Calculated properties

According to PET-OMAD-S (machine-learned potential), SrGaSb (strontium gallium antimonide) (P3m1, no. 156) has an E_f of -0.63 eV per atom.
According to HSE06, MnCo2Sn (Fm-3m) (+3% uniaxial strain along [110], other dimensions held) (remark: doubtful) has a total energy per atom referenced to zero strain of 7.972 meV/atom and a uniaxial stress (tension positive) of 4.839 GPa.
At the r2SCAN level, Cu2InS3ScTe (P1, no. 1) shows a cell volume per atom of 22.6 Å3/atom.
According to SCAN+rVV10, Se3SiZn (R-3, no. 148) has a m_e* of 0.12 mₑ.
At the LDA level, CaTiF6 (calcium hexafluorotitanate) (Fm-3m, no. 225) (+2% uniaxial deformation along [110], cell otherwise fixed) shows a total energy per atom referenced to zero strain of 1.543 meV/atom and a uniaxial stress (tension positive) of 2.101 GPa.
At the PET-OMAD-S (machine-learned potential) level, As4Ga2In5P3 (R3m, no. 160) shows a G_VRH of 28.78 GPa, a Hill-averaged Young's modulus of 74.53 GPa, a C11 of 103.6 GPa, a C12 of 40.41 GPa, a C13 of 35.23 GPa and a C33 of 116.2 GPa.
At the HISS level, HfZr2Ag intermetallic (P4/mmm, no. 123) shows a computed bandgap of 0.00 eV.
According to r2SCAN, Mo2TaSi3 (Amm2) has a cell volume per atom of 14.7 Å3/atom.
According to rVV10, Tl3Ga3SeS2Te3 (P1) has a cell volume per atom of 30.2 Å3/atom.
According to LDA, Ba2CuAuO4 (barium copper gold oxide) (P4/mmm, no. 123) (-3% (100) biaxial strain) has an electronic density of states near the Fermi level (within about 0.2 eV) of 0.731 states/eV per atom and a largest atomic spin magnetic moment of 0.001 μB.
At the LDA level, Cu3AgCl4 (I-42m) (+1.6% biaxial strain in the (001) plane, other dimensions held) (remark: without LO-TO splitting) shows a highest-frequency Γ mode without LO–TO splitting of 250 cm-1.
According to r²SCAN+D3(BJ), Mo2SSe2Te (R3m, no. 160) (+2.4% (0001) biaxial strain) (remark: doubtful: the gap is so narrow that the bands may be crossed or inverted) has a computed bandgap of 0.08 eV.